## dissociative ionization of gaseous RhI(CO)3 into Rh(CO)3 + I⁺ + 2 e⁻ by electron impact
B2GP-PLYP-D3(BJ)//ωB97X-D3(BJ) results
remark: not checked against measurements; includes a large, rough spin-orbit shift
0 K thermochemical limit for the reaction: 13.02 eV

## gas-phase ion-pair formation e⁻ + TiEtCl → TiCl⁻ + C2H5⁺ + e⁻
PBE0-D3(BJ)//ωB97X-D3(BJ) results
remark: not checked against measurements
0 K thermochemical limit for the reaction: 9.65 eV

## the gas-phase dissociative electron attachment e⁻ + MoCl3Br2 → MoCl2Br2 + Cl⁻
B2GP-PLYP-D3(BJ)//ωB97X-D3(BJ) results
remark: not checked against measurements
0 K thermochemical limit for the reaction: -1.46 eV

## reaction B(SiH3)Cl2(g) + e⁻ → B(SiH3)Cl⁻(g) + Cl(g)
B2GP-PLYP-D3(BJ)//ωB97X-D3(BJ) results
remark: not checked against measurements; a ground state's spin is unsure
0 K thermochemical limit for the reaction: 4.21 eV

## reaction Fe(CO)2(NO)(g) + e⁻ → Fe(CO)2⁻(g) + NO(g)
r2SCAN-D4//ωB97X-D3(BJ) results
remark: not checked against measurements; a ground state's spin is unsure
0 K thermochemical limit for the reaction: 1.77 eV

## reaction GaCl2(NC4H8)(g) + e⁻ → GaCl(NC4H8)⁻(g) + Cl(g), ligand: pyrrolidino
B2GP-PLYP-D3(BJ)//ωB97X-D3(BJ) results
remark: not checked against measurements
0 K thermochemical limit for the reaction: 2.01 eV

## WF2Cl3⁺ + Cl + 2e⁻ channel in electron ionization of gaseous WF2Cl4
PBE0-D3(BJ)//ωB97X-D3(BJ) results
remark: not checked against measurements
0 K thermochemical limit for the reaction: 11.06 eV

## the gas-phase ion-pair formation e⁻ + BiOF → BiF⁺ + O⁻ + e⁻
r2SCAN-D4//ωB97X-D3(BJ) results
remark: not checked against measurements
0 K thermochemical limit for the reaction: 10.66 eV